crystal, space group, case, method, remark, result
V2AlC MAX phase, -, -, anisotropic Eliashberg theory in r2SCAN, -, "Tc (anisotropic Eliashberg, r2SCAN, any SOC correction included) 0.2 K"
As1 Br2 Na5 S4, "Amm2, no. 38", -, "r2SCAN with independent particles and HSE06's gap, where absorption reaches 1 per μm", 0.56 eV above the gap, E(α = 1 μm⁻¹) 3.79 eV
zinc indium tin oxide (ZnIn2SnO6), "Ibca, no. 73", -, HSE06 hybrid DFT, -, computed direct band gap 2.65 eV
Ga3 N1 O3, "R-3m, no. 166", -, r2SCAN meta-GGA, -, "BTE-calculated LTC along the a axis at room temperature using r2SCAN 15.08 W/(m·K); b-axis κl at room temperature obtained by solving the BTE with the r²SCAN functional 15.08 W/(m·K); c-axis lattice thermal conductivity at room temperature from the Boltzmann transport equation with r2SCAN 15.62 W/(m·K); κ-weighted median phonon MFP (r2SCAN, BTE, 300 K) 124.2 nm; average lattice thermal conductivity κL at room temperature without isotope scattering (Boltzmann transport equation, r2SCAN) 15.39 W/(m·K); four-phonon scattering rate of heat-carrying phonons normalized to their total rate at room temperature (Boltzmann equation, r2SCAN functional) 8.8 %"
B1 C1 Mo2, "Cmcm, no. 63", -, r2SCAN meta-GGA, -, "300 K resistivity of 8-nm-wide square nanowires from r2SCAN, corrected for spin-orbit interaction where applicable 49.1 μΩ cm; r2SCAN Drude scattering time τ of electrons at room temperature, including any SOC correction 4.9 fs; phonon-limited resistivity at 77 K from the Ziman formula (r2SCAN, including any spin-orbit correction) 7.65 μΩ cm; unscreened plasma frequency (r2SCAN, spin-orbit corrected where applicable) 4.87 eV; r2SCAN phonon-limited temperature coefficient of resistivity α at room temperature with any correction for spin-orbit coupling 0.366 % per K; ratio of worst-direction to best-direction resistivity in r2SCAN, after any SOC correction 1.78"
zirconium molybdenum carbide (Zr2Mo2C3), "C2/m, no. 12", -, "r2SCAN, from the optical spectrum", -, Drude plasma frequency 4.01 eV
Al1 F3 H2 Rb2, "Cmmm, no. 65", -, r2SCAN meta-GGA, -, formation energy from the elements -2.22 eV per atom
orthorhombic perovskite NaFeF3, -, -, r2SCAN+U, -, min ω_opt(Γ) over both magnetic orders 60 1/cm; zone-center phonon frequency shift due to spin-phonon coupling 3 1/cm
C15b NdMgNi4, -, -, "r2SCAN, for the best-conducting or the mean polarisation", above a zero of ε1 at 0.41 eV that is too damped to count, first plasmon energy Ep (best-conducting or mean polarisation) 10.86 eV
NiAs-type ScTe, -, -, "r2SCAN+rVV10, harmonic", -, "DFT (r2SCAN) frequency of the lowest-lying period-doubling lattice mode (imaginary taken as negative) 50 1/cm; frequency of the top phonon branch at Γ at the r2SCAN level, ignoring LO-TO splitting 219 1/cm; lowest Γ-point optical phonon frequency (r2SCAN, negative if imaginary) 122 1/cm; phonon DOS centroid (r2SCAN) 146 1/cm; zero-point vibrational energy (ZPVE) from the r2SCAN meta-GGA 27.2 meV/atom; ω_upper/ω_lower of the lowest phonon gap (r2SCAN, 1 if none) 1.06"
C2 Ca1 N2 O2, "R3c, no. 161", -, an optimally tuned hybrid (PBE-based), -, excess of the minimum direct energy gap over Eg as predicted by the optimally tuned hybrid 0.03 eV; tuned percentage of short-range HF exchange 31.2 %; WF spread Ω for the orbital used to tune the hybrid 3.71 Å²
tantalum boride (Ta3B2), "P4/mbm, no. 127", (301) face, r2SCAN meta-GGA, -, surface energy σ 3.54 J/m2
barium strontium iridium oxide (BaSr2IrO5), "Immm, no. 71", -, r2SCAN meta-GGA, -, computed Eg 0.00 eV
dysprosium zinc sulfide (Dy4ZnS2), "Cmcm, no. 63", -, r2SCAN meta-GGA, 4f moments left out; the magnetic order is undecided, maximum on-site magnetic moment 0.04 μB; magnetization 0.03 T; abs(P(EF)) 3 %
dysprosium platinum silicide (DyPt2Si2), "P4/nmm, no. 129", (101) face, r2SCAN meta-GGA, -, surface energy σ 1.49 J/m2
titanium germanide (Ti2Ge), "P63/mmc, no. 194", -, r2SCAN+rVV10, -, daylight transmittance at a film thickness of 10 nm 23 %; plasmonic FOM (−Re ε/Im ε) at 633 nm 0.00; 633 nm reflectivity 52 %; difference in reflectivity between polarization directions at a wavelength of 633 nm 11 points
IrCu2Al7, P4/mnc, (103) surface, r2SCAN meta-GGA, -, work function Φ 4.25 eV
Ge2 S2 Se1, "Cc, no. 9", "gap: HSE06, wavelength: 589, thickness: 500", r2SCAN+rVV10 with independent particles and HSE06's gap, -, spread in the absorption edge across light polarizations 0.08 eV; α(589 nm) 0.00 per μm; theoretical maximum solar cell efficiency for a film 500 nm thick 10.3 %; electronic contribution to the relative permittivity at the independent-particle level 6.45
TlSe-type InGaTe2, "I4/mcm, no. 140", -, optB86b-vdW, -, formation energy from the elements -0.29 eV per atom
orthorhombic MoGe2, -, -, r2SCAN+rVV10, -, bulk elastic modulus 177 GPa
rubidium indium oxide (RbIn3O5), "Pnma, no. 62", -, r2SCAN meta-GGA, -, shear modulus 35 GPa; Young's modulus of elasticity 93 GPa
La2ZnNiO6, R-3, -, r2SCAN meta-GGA, -, formation energy from the elements -2.55 eV per atom
actinium nitride (AcN), "P63mc, no. 186", -, r2SCAN meta-GGA, -, formation energy from the elements -1.29 eV per atom
Nb5B6, Cmmm, -, r2SCAN with the coupling to phonons, -, Sommerfeld constant from r2SCAN with any spin-orbit coupling correction included 9.25 mJ/(mol K²)
MgPd3Sn, C2/c, (100) surface, r2SCAN meta-GGA, -, work function Φ 4.47 eV
strontium neptunium oxide (Sr3NpO6), "R-3, no. 148", temperature: 300, Boltzmann equation in r2SCAN, without scattering by spins, average lattice thermal conductivity at room temperature from the Boltzmann transport equation with r2SCAN 6.13 W/(m·K); minimum over directions of the lattice thermal conductivity κl at room temperature from r2SCAN Boltzmann transport 5.61 W/(m·K); r2SCAN Boltzmann-transport lattice thermal conductivity anisotropy (highest/lowest direction) at room temperature 1.14
Nb3Mo3SnGe, R3, -, "r2SCAN, from the Fermi surface", -, average plasma frequency 2.93 eV
calcium zinc selenide (Ca4ZnSe5), "R3m, no. 160", -, r2SCAN+rVV10, -, ρ_calc 3.21 g cm⁻³; energy relative to competing phases 345 meV/atom; cohesion energy 4.10 eV per atom
AgGaAl4S8, F-43m, -, r2SCAN meta-GGA, -, bulk elastic modulus 90 GPa
Be1 Cu2 Si1 Te4, "I-42m, no. 121", -, r2SCAN meta-GGA, -, "BTE-calculated LTC along the a axis at room temperature using r2SCAN 14.44 W/(m·K); b-axis κl at room temperature obtained by solving the BTE with the r²SCAN functional 14.44 W/(m·K); c-axis lattice thermal conductivity at room temperature from the Boltzmann transport equation with r2SCAN 11.26 W/(m·K); κ-weighted median phonon MFP (r2SCAN, BTE, 300 K) 154.8 nm; average lattice thermal conductivity κL at room temperature without isotope scattering (Boltzmann transport equation, r2SCAN) 13.86 W/(m·K); four-phonon scattering rate of heat-carrying phonons normalized to their total rate at room temperature (Boltzmann equation, r2SCAN functional) 13.4 %"
sodium lithium hafnium oxide (NaLiHfO3), "C2/c, no. 15", -, r2SCAN meta-GGA, -, total magnetic moment per atom 0.00 μB per atom
Ge1 Hg1 K2 Te4, "I-42m, no. 121", -, "r2SCAN with independent particles and HSE06's gap, at long wavelengths", -, zero-frequency birefringence at the independent-particle level 0.368; long-wavelength refractive index (IPA) 2.72